Calculated properties

a photovoltaic cell's simulation (drift-diffusion, with HSE06's gap and AMSET on r²SCAN's bands) run on TlScZrSe5 (Cmcm), light: sun, lifetime: 1, gap: HSE06, bands: semilocal finished: PCE under solar illumination = 9.5 %, open-circuit voltage (V_OC) in sunlight = 0.50 V, short-circuit current per unit incident power under solar illumination = 274 mA/W, FF under sunlight = 69 %